First-principles data

## bond-switching model of amorphous SiO$_{2}$ at normal density, one N2 molecule, at one cell's lowest site, centred 3.13 Å from the nearest atom of the undisturbed glass, closest contact N to O 3.05 Å
r2SCAN+rVV10 results
remark: not checked against measurements; the glass is a bond-switching model
E$_{sol}$ (vs. free gas, < 0 if bound): -0.28 eV
ZPE correction to the solution energy: 0.02 eV

## RhAl (space group Pm-3m, no. 221), C bound to the Rh vacancy, C next to 4 Al and 1 Rh, including the vacancy's formation, C taken from CH4 with release of H2, removed Rh referred to the pure element
r2SCAN+rVV10 on rescaled r2SCAN geometries results
remark: not checked against measurements
E$_{sol}$ (no ZPE): 6.43 eV
impurity solution energy after r2SCAN zero-point correction: 5.86 eV

## WN (space group Pm-3m, no. 221), substitutional Co impurity at the N site (CoN)
optB86b-vdW on r2SCAN geometries results
remark: not checked against measurements
heat of solution of cobalt (references: bulk Co, N$_{2}$): 3.00 eV

## TiAl$_{3}$ (space group I4/mmm, no. 139), substitutional La impurity at the Ti site (LaTi), rich limits set by the pure elements or spontaneous vacancies, ignoring other compounds
PBEsol on r2SCAN geometries results
remark: not checked against measurements
La impurity formation energy in the Ti-rich limit, referenced to bulk La: 2.47 eV
La impurity formation energy in the Al-rich limit, referenced to bulk La: 0.85 eV

## interstitial In in a-SiCN:H with 39 at.% H, charge +2, Fermi level at mid-gap, mean over cells' lowest sites
HSE06 on r2SCAN geometries results
remark: not checked against measurements; the glass is a bond-switching model; charge or spin leaves the guest in some cells; the glass settled further in some cells
solution energy relative to an isolated In atom: 1.67 eV

## single interstitial Mo atom in a-ZrB$_{2}$, relaxed from the largest voids, mean over sites
PBEsol on r2SCAN geometries results
remark: not checked against measurements; a learned potential made the glass
heat of solution relative to bulk Mo: 0.17 eV

## HfO$_{2}$ in non-crystalline form, one Ar atom, at one cell's lowest site, centred 0.94 Å from the nearest atom of the undisturbed glass, closest contact Ar to O 2.66 Å
PBE0-D3(BJ) on r2SCAN+rVV10 geometries results
remark: not checked against measurements; a learned potential made the glass; bonds of the glass change
E$_{sol}$ (vs. free gas, < 0 if bound): 2.08 eV

## NiAl (space group Pm-3m, no. 221), substitutional Zr impurity at the Ni site (ZrNi)
optB86b-vdW on r2SCAN geometries results
remark: not checked against measurements
Zr impurity formation energy, referenced to bulk Zr and bulk Ni: 2.81 eV

## Ir (space group Fm-3m, no. 225), He bound to a monovacancy, He next to 12 Ir, including the vacancy's formation, He taken from He gas
PBEsol on rescaled r2SCAN geometries results
remark: not checked against measurements
E$_{sol}$ (no ZPE): 3.34 eV
impurity solution energy after r2SCAN zero-point correction: 3.43 eV

## Mg atom inserted into amorphous SiBCN containing 8% H, charge +2, Fermi level at mid-gap, mean over cells' lowest sites
PBEsol on r2SCAN geometries results
remark: not checked against measurements; the glass is a bond-switching model; the guest binds to a flaw of the glass in some cells; the glass settled further in some cells
heat of solution relative to bulk Mg: -0.97 eV
solution energy relative to an isolated Mg atom: -2.69 eV

## an extra Sb atom in amorphous Si2N2O, charge +3, Fermi level at mid-gap, mean over cells' lowest sites
HSE06 on r2SCAN geometries results
remark: not checked against measurements; a learned potential made the glass; the guest binds to a flaw of the glass in some cells
solution energy relative to an isolated Sb atom: 3.22 eV

## hydrogen-free silicon oxycarbide glass with 9 atomic percent carbon (simulated as Si$_{42}$C$_{10}$O$_{64}$), one NH3 molecule, at one cell's lowest site, centred 2.29 Å from the nearest atom of the undisturbed glass, closest contact N to Si 1.96 Å
r2SCAN+rVV10 results
remark: not checked against measurements; the glass is a bond-switching model; for the intact gas, which may also react with the glass
E$_{sol}$ (vs. free gas, < 0 if bound): -1.35 eV
ZPE correction to the solution energy: 0.16 eV

## Ta2C (space group P-3m1), Ag on Ta's site, rich limits set by the pure elements or spontaneous vacancies, ignoring other compounds
optB86b-vdW on r2SCAN geometries results
remark: not checked against measurements
Ag impurity formation energy in the Ta-rich limit, referenced to bulk Ag: 3.84 eV
Ag impurity formation energy in the C-rich limit, referenced to bulk Ag: 2.84 eV

## RuAl (space group Pm-3m), Mg on Ru's site, rich limits set by the pure elements or spontaneous vacancies, ignoring other compounds
optB86b-vdW on r2SCAN geometries results
remark: not checked against measurements
Mg impurity formation energy in the Ru-rich limit, referenced to bulk Mg: 0.78 eV
Mg impurity formation energy in the Al-rich limit, referenced to bulk Mg: -0.48 eV

## an extra Li atom in amorphous Ta4N5, relaxed from the largest voids, mean over sites
DFT-r2SCAN results
remark: not checked against measurements; a learned potential made the glass; the glass settled further at some sites
heat of solution relative to bulk Li: -0.99 eV

## interstitial Zn in a-SiCN:H with 21 at.% H, charge +1, Fermi level at mid-gap, mean over cells' lowest sites
HSE06 on r2SCAN geometries results
remark: not checked against measurements; the glass is a bond-switching model; the guest binds to a flaw of the glass in some cells; charge or spin leaves the guest in some cells
solution energy relative to an isolated Zn atom: -0.30 eV

## extra Ru atom in amorphous phosphosilicate with eight Si per P, charge 0, mean over cells' lowest sites
HSE06 on r2SCAN geometries results
remark: not checked against measurements; the glass is a bond-switching model
solution energy relative to an isolated Ru atom: -1.47 eV

## an extra Ru atom in amorphous Al3O3N, charge -1, Fermi level at mid-gap, mean over cells' lowest sites
DFT-r2SCAN results
remark: not checked against measurements; a learned potential made the glass
heat of solution relative to bulk Ru: 5.39 eV
solution energy relative to an isolated Ru atom: -0.88 eV

## Ru atom inserted into amorphous SiOCN containing 11% H, charge +2, Fermi level at mid-gap, mean over cells' lowest sites
r2SCAN+rVV10 on r2SCAN geometries results
remark: not checked against measurements; the glass is a bond-switching model
heat of solution relative to bulk Ru: 6.17 eV
solution energy relative to an isolated Ru atom: -0.50 eV

## a-SiC:H (42 at.% H, Si$_{40}$C$_{44}$H$_{60}$), one CH4 molecule, at one cell's lowest site, centred 2.35 Å from the nearest atom of the undisturbed glass, closest contact H to H 1.90 Å
r2SCAN on r2SCAN+rVV10 geometries results
remark: not checked against measurements; the glass is a bond-switching model
E$_{sol}$ (vs. free gas, < 0 if bound): 0.15 eV

## MoN (space group Pnma, no. 62), substitutional Co impurity at the N site (CoN)
DFT-r2SCAN results
remark: not checked against measurements; the perfect host can distort, which makes this less sure
heat of solution of cobalt (references: bulk Co, N$_{2}$): 4.79 eV

## CuAl$_{2}$ (space group I4/mcm, no. 140), substitutional Mo impurity at the Al site (MoAl)
DFT-r2SCAN results
remark: not checked against measurements
Mo impurity formation energy, referenced to bulk Mo and bulk Al: 0.69 eV

## single interstitial Ag atom in a-Na$_{2}$Si$_{2}$O$_{5}$, charge +1, Fermi level at mid-gap, mean over cells' lowest sites
DFT-r2SCAN results
remark: not checked against measurements; a learned potential made the glass
heat of solution relative to bulk Ag: 1.47 eV
solution energy relative to an isolated Ag atom: -1.40 eV

## Al3Sc (space group Pm-3m), Ge on Al's site, rich limits set by the pure elements or spontaneous vacancies, ignoring other compounds
DFT-r2SCAN results
remark: not checked against measurements
Ge impurity formation energy in the Al-rich limit, referenced to bulk Ge: 0.33 eV
Ge impurity formation energy in the Sc-rich limit, referenced to bulk Ge: -0.32 eV